formula	symmetry	theory	result
Mg3Zr2S5	P63/mmc	r²SCAN	mass density 3.91 g/cm3; decomposition energy (negative if stable) 41 meV/atom; E_coh per atom 4.84 eV per atom; electronic DOS g(E_F) 0.03 per eV per atom
AgCd2GaSe2S2	Cm	r2SCAN+rVV10	mass density 5.26 g/cm3; decomposition energy (negative if stable) 84 meV/atom; E_coh per atom 3.14 eV per atom
Nb4Mo10P7S14	P321	r2SCAN+rVV10	mass density 5.45 g/cm3; decomposition energy (negative if stable) 42 meV/atom; E_coh per atom 5.37 eV per atom
AlHfTe	P4/nmm	r²SCAN	mass density 8.42 g/cm3; decomposition energy (negative if stable) 210 meV/atom; E_coh per atom 4.62 eV per atom; electronic DOS g(E_F) 0.45 per eV per atom